{"compound": "rock-salt BrK", "space_group": "Fm3̄m", "method": "AFQMC", "energy of cohesion [eV atom⁻¹]": 3.145, "experiment": "cohesive energy 2.94 eV per atom (NaCl structure)"}
{"compound": "cubic F₂Sr", "method": "AFQMC", "energy of cohesion [eV atom⁻¹]": 5.375, "experiment": "cohesive energy 5.28 eV per atom (heats of formation)"}